Calculated properties

Within r²SCAN on r²SCAN+rVV10 geometries, a C atom (bonded to 2 H and 2 C; one of 2 alike) of intact adsorbed BuNH2 on SiO2 (amorphous, dried, strained and exposed Si, free OH: 1.4/nm²) (coverage 0.69 per nm²) (remark: one small patch, and a learned potential made the glass; the surface is metastable, as it has a lower form) is found to have a Bader charge on C in the ground state of 0.06 e, a q_Bader(C) with the core hole (hole charge included) of -1.09 e, an adsorbate Bader electron gain in the core-hole state (overstates charge transfer) of 0.06 and a range of initial-state C 1s core-level shifts among like atoms (max − min) of 0.29 eV.

A C atom (bonded to O, and to Ru of the surface) of intact adsorbed CO on Ru(0001)-(1×1)-H with H in all fcc hollows (coverage 0.99 per nm²) was studied in r²SCAN on r²SCAN+rVV10 geometries, where its Bader charge on C in the ground state equals 1.00 e, its q_Bader(C) with the core hole (hole charge included) equals 0.32 e and its adsorbate Bader electron gain in the core-hole state (overstates charge transfer) equals 1.07.